At the PBEsol level, matlockite-type lanthanum oxychloride ((001) in-plane biaxial strain of +1.5%) shows an energy relative to the unstrained cell of 3.219 meV/atom and a mean in-plane stress, positive in tension of 1.843 GPa.

According to PET-MAD-S 1.6+D3(BJ) (machine-learned potential), KNaGeF<sub>6</sub> [F-43m] ((001) in-plane biaxial strain of -1.5%) has an energy relative to the unstrained cell of 2.136 meV/atom and a mean in-plane stress, positive in tension of -1.682 GPa.

At the PET-OMAD-S+D3(BJ) (machine-learned potential) level, Li5AgCl6 [C2/m] (-1% biaxial strain in the (010) plane) shows an energy relative to the unstrained cell of 0.861 meV/atom and a mean in-plane stress, positive in tension of -0.846 GPa.

At the BKS (force field) level, SiO2 [P6222] (-2% biaxial strain in the (0001) plane) shows an energy relative to the unstrained cell of 5.465 meV/atom and a mean in-plane stress, positive in tension of -3.171 GPa.

At the TPSS level, body-centered cubic tantalum ((110) in-plane biaxial strain of +1.5%) (remark: doubtful) shows an energy relative to the unstrained cell of 7.344 meV/atom.

At the r²SCAN level, CuAlTi<sub>2</sub>O<sub>6</sub> [R3] ((0001) in-plane biaxial strain of -1.5%) shows an energy relative to the unstrained cell of 6.347 meV/atom and a mean in-plane stress, positive in tension of -7.069 GPa.

At the PET-OMat-S (machine-learned potential) level, InGa<sub>2</sub>AlP<sub>4</sub> [P-4m2] (uniaxial strain ∥ [001]: +3%) shows an energy relative to the unstrained cell of 5.078 meV/atom and a uniaxial stress, positive in tension of 2.523 GPa.

At the PET-MAD-S 1.6 (machine-learned potential) level, cubic Ag2O [Pn-3m] (+0.75% uniaxial strain along [110]) shows an energy relative to the unstrained cell of -0.080 meV/atom and a uniaxial stress, positive in tension of -0.081 GPa.

According to LDA, PbSnSeTe [P4/mmm] (uniaxial strain ∥ [110]: +1%) has an energy relative to the unstrained cell of 1.159 meV/atom and a uniaxial stress, positive in tension of 1.365 GPa.

At the AM05 level, zirconium titanate [I-4m2] ((001) in-plane biaxial strain of +4.5%) shows an energy relative to the unstrained cell of 41.08 meV/atom and a mean in-plane stress, positive in tension of 11.25 GPa.

According to PBE, BST50 [P4/mmm] ([001] axis strained by +1%, remaining dimensions unchanged) has an energy relative to the unstrained cell of 1.113 meV/atom and a uniaxial stress, positive in tension of 2.798 GPa.

According to LDA, a 2D sheet of molybdenum diselenide (both in-plane lattice constants changed by -1%) has an energy relative to the unstrained cell of 3.011 meV/atom and a mean in-plane stress, positive in tension of -1.564 N/m.

At the PET-OMat-S (machine-learned potential) level, a 2D sheet of Bi<sub>2</sub>Te<sub>2</sub>S (uniaxial strain of +1.2% parallel to the shortest primitive vector) shows an energy relative to the unstrained cell of 0.813 meV/atom and a uniaxial stress, positive in tension of 0.658 N/m.

At the MACE-MPA-0 (machine-learned potential) level, W3MnCo4P4 [Pm] (+1.6% biaxial strain in the (010) plane, other dimensions held) shows an energy relative to the unstrained cell of 8.828 meV/atom and a mean in-plane stress, positive in tension of 7.238 GPa.

According to PET-MAD-S 1.6 (machine-learned potential), ZnGeTi2O6 [R3] (-1% biaxial strain in the (0001) plane) has an energy relative to the unstrained cell of 1.620 meV/atom and a mean in-plane stress, positive in tension of -2.368 GPa.

At the MACE-MPA-0 (machine-learned potential) level, In<sub>3</sub>PAsSb [P3m1] (strained +4.5% in shear between [1-100] and [0001]) shows an energy relative to the unstrained cell of 3.039 meV/atom and a shear stress of 0.696 GPa.